First-principles data

According to hybrid DFT (HSE06), hafnium zirconium sulfide (HfZr7S4) [Cmc21] (far pair) (remark: doubtful: it includes the strain energy of another functional's geometry) has an interaction energy of the pair (negative for attraction) of -0.002 eV.

At the optB88-vdW level, Si substituting for Al in ScAl2N3 [I-4m2] (1 in 10) (remark: doubtful) shows a net spin moment of the cell of 0.335 μB and a largest spin moment on one atom of 0.044 μB.

According to DFT (r2SCAN), cadmium incorporated on the palladium sublattice in MnP-type PdSi (1 in 16) has a density of states within about 0.4 eV of the Fermi level of 0.295 states/eV per atom.

According to r2SCAN+D3(BJ), the (0001) surface of RhZn2Ga [P63/mmc] (4.0 Å film) (remark: doubtful) has a work function of 4.1 eV.

At the DFT (PBEsol) level, tin incorporated on the aluminum sublattice in Hf-Ti-Al compound Hf3Ti3Al2 [Pmmm] (1 in 8) shows a substitution energy of -0.1 eV.

At the hybrid DFT (HSE06) level, InSbNb2O8 [C2] shows a density of 6.298 g/cm³, a mean distance to the nearest neighbour of 1.961 Å, a lattice constant a of 6.972 Å, a lattice constant b of 11.09 Å, a lattice constant c of 4.924 Å and a β of the conventional cell of 130.3 °.

At the DFT (r2SCAN) level, scandium incorporated on the yttrium sublattice in yttrium silicide (YSi2) [P6/mmm] (1 in 8) shows a lattice constant a of 4.069 Å, a lattice constant c of 3.948 Å, a mean distance from the doped site to its 12 nearest neighbours of 3.036 Å and a change in volume per atom of -1.367 %.

According to DFT (PBEsol), the (110) surface plane of titanium tungsten nitride (TiWN) [I41md] (8.9 Å film) has a surface energy of 3.2 J/m².

At the vdW-DF-C09 level, a neutral lanthanum antisite on the zirconium site in La-Zr-Ir compound LaZr2Ir2 [I4/mmm] (25-atom cell, from the pure elements) (remark: doubtful: it includes the strain energy of another functional's geometry) shows a defect formation energy of 1.1 eV.

At the HISS+SOC level, an Al5P4Sb(100) slab [I-4] (4.4 Å film) shows an electron affinity of 4.8 eV.

According to SCAN+rVV10, the (100) surface plane of zinc tantalum nitride (Zn2TaN3) [Cmc21] (9.7 Å film) (remark: doubtful: it includes the strain energy of another functional's geometry) has a surface energy of 1.3 J/m².

According to DFT (r2SCAN), tungsten incorporated on the scandium sublattice in yttrium scandium indium oxide (Y2Sc2In2O) [I4/mmm] (10% W) has a lattice constant a of 4.409 Å, a lattice constant c of 16.00 Å, a mean distance from the doped site to its 2 nearest neighbours of 2.212 Å and a change in volume per atom of -1.118 %.

At the DFT (PBEsol) level, the (100) surface plane of Sr-Mg-Au compound SrMgAu5 [I-4m2] (7.1 Å film) shows a density of states within about 0.2 eV of the Fermi level of 0.333 states/eV per atom.

At the hybrid DFT (HSE06) level, nitrogen incorporated on the phosphorus sublattice in B4PAs2Sb [Pmm2] (1 in 8) shows a substitution energy of 2.7 eV.

According to optPBE-vdW, a neutral ruthenium monovacancy (next to 3 Mo, 5 Ru and 4 W) in W-Mo-Ru compound W3Mo3Ru7 [R3m] (52-atom cell, from the pure elements) (remark: doubtful: it includes the strain energy of another functional's geometry) has a defect formation energy of 0.3 eV.

According to WC, In7CdP4As3Sb [P1] (close pair) (remark: doubtful: it includes the strain energy of another functional's geometry) has an interaction energy of the pair (negative for attraction) of 0.279 eV.